| Compound | System | Theory | Remark | Result |
|---|---|---|---|---|
| Ir atom inserted into amorphous MgSiO₃ | charge state 0, averaged over the lowest-energy site in each cell | r2SCAN+rVV10 on r2SCAN geometries | not checked against measurements; a learned potential made the glass; the glass settled further in some cells | solution energy relative to bulk Ir 3.93 eV; E_sol (ref. free Ir atom) -3.65 eV |
| amorphous-phase HfO₂ | reaction Hf-O + H2S → Hf-SH + H-O of one molecule with one Hf-O bond, breaking one 2.12 Å bond, chosen for its low saddle-point energy, between an attacked Hf with 7 O ligands and a leaving O linking 3 Hf at 103° and 141° to the bond | r2SCAN+rVV10 | a learned potential made the glass; other bonds change too; the attacked bond doesn't fully break | ZPVE contribution to the reaction energy ΔE_r (w.r.t. the gas-phase reactant and guest-free glass) 0.18 eV |
| Ga₂O₃(010) (β phase, hydroxylated, terminal OH 5.8/nm², bridging OH 5.8/nm²) | band of the Ga-O stretch of OH bonded to Ga (mixed with the antisymmetric Ga-O stretch of OH bonded to two Ga; the 3rd highest in wavenumber of 3 such; 2 modes per cell), cell area 1.4 nm² | PBEsol | not checked against measurements; rough, from few k-points | IR intensity per cell summed over both in-plane directions 210 km/mol |
| gas-phase ligand exchange Ir(EtCp)(CO)2 + Al(CH3)3 → Ir(CH3)(CO)2 + Al(EtCp)(CH3)2 | - | PW6B95-D3(BJ)//ωB97X-D3(BJ) | not checked against measurements | ΔH_rxn at 298 K 160.8 kJ/mol |